DFT results

With transition-state theory on optB88-vdW//r²SCAN+rVV10, we obtain for the reaction C5H13O3Si* + H2 → C5H14O3Si + H* at a full inhibitor layer of trimethoxy(propyl)silane (bound by Si(nPr)(OMe)3 + H* → SiC5H13O2* + CH4O; 1.6 per nm²) on non-crystalline Ta2O5 with 4.7 surface OH groups per square nanometer (10 Pa gas pressure, 1.27 nm² cell) (remark: r2SCAN+rVV10 missed its lab check on layers' densities and losses; one patch of a glass that a learned potential made; the slab has a lower form; with estimated vibrations) a Arrhenius activation energy of the reaction from the adsorbed state (250 °C) of 1.93 eV, a log10 of the rate constant of the reaction from the adsorbed state in s⁻¹ (250 °C) of -6.8, a Arrhenius activation energy of desorption of the gaseous product (250 °C) of 1.36 eV, a log10 of the rate constant of desorption of the gaseous product in s⁻¹ (250 °C) of 7.5 and a log10 of the reaction probability per collision (250 °C) of -26.4.

With transition-state theory on optB88-vdW//r²SCAN+rVV10, we obtain for the reaction O-H* + MoO2Cl2 → O-MoO2Cl* + HCl at a full inhibitor layer of acetic acid (bound by AcOH + OH* → C2H3O2* + H2O; 3.4 per nm²) on non-crystalline SiO2 with 4.1 surface OH groups per square nanometer (10 Pa gas pressure, 1.45 nm² cell) (remark: not checked against measurements; one patch of a glass that a learned potential made; the slab has a lower form; with estimated vibrations) a Arrhenius activation energy of the reaction from the adsorbed state (400 °C) of 1.41 eV, a log10 of the rate constant of the reaction from the adsorbed state in s⁻¹ (400 °C) of 2.7, a log10 of the reverse rate constant in s⁻¹ (400 °C) of 7.6, a Arrhenius activation energy of desorption of the gaseous product (400 °C) of 0.40 eV, a log10 of the rate constant of desorption of the gaseous product in s⁻¹ (400 °C) of 12.6 and a log10 of the reaction probability per collision (400 °C) of -9.2.